Q: What does PBEsol give for AlB2-type HfB2 (space group P6/mmm) (+3% uniaxial strain along [0001], other dimensions held) (remark: without LO-TO splitting)?
A: The maximum zone-center phonon frequency (no LO-TO splitting) is 822 cm-1.